When the nickel indium tin boride Ni20InSn2B6 (Fm-3m, no. 225) is calculated with DFT (r2SCAN), the E_f is -0.26 eV/atom.

We ran DFT (r2SCAN) on Be2Sn3Se3S3Cl4 (P-1, no. 2) (nonmagnetic calculation) and found that its E_f is -0.91 eV/atom.

We ran r2SCAN+rVV10 on CuNiZrTe2 (P3m1) and found that its E_f is -0.48 eV/atom.

When Nb4C3Bi2 (P-3m1) is calculated with r2SCAN+rVV10, the E_f is -0.47 eV/atom.

When MgZn5O6 (P31m) is calculated with DFT (r2SCAN), the E_f is -1.84 eV/atom.

When the erbium tungsten nitride Er4WN4 (I4/m, no. 87) is calculated with DFT (r2SCAN), the E_f is -1.50 eV/atom.

When PbSnF8 (C2/m) is calculated with r2SCAN+rVV10, the E_f is -2.37 eV/atom.

When Ca2Si3O8 (P-1) is calculated with hybrid DFT (HSE06), the E_f is -3.07 eV/atom.

We ran DFT (r2SCAN) on chalcopyrite MgSiP2 (I-42d) and found that its E_f is -0.53 eV/atom.

When intermetallic NiPtAl2 (Fm-3m, no. 225) is calculated with r2SCAN+rVV10, the E_f is -0.84 eV/atom.

We ran DFT (r2SCAN) on the zirconium nitride Zr4N5 (Cmcm, no. 63) and found that its E_f is -1.82 eV/atom.

When intermetallic Zr3Ru2In2 (I4/mmm, no. 139) (nonmagnetic calculation) is calculated with DFT (r2SCAN), the E_f is -0.47 eV/atom.